First-principles data

Compound & Space group & Theory & Remark & Harmonic average of the effective mass of holes over crystal directions [m₀] \\
\hline
MgZn7O8 & P3m1 & DFT (LDA) & - & 0.595 \\
Bi₂S₃Sb₂Te₃ & No. 10 & r²SCAN+D3(BJ) & doubtful: the gap is so narrow that the bands may be inverted & 0.167 \\
B₇NP₆ & No. 160 & DFT (r2SCAN) & - & 0.357 \\
F₆LiNaTi & No. 149 & TPSS & doubtful & 2.586 \\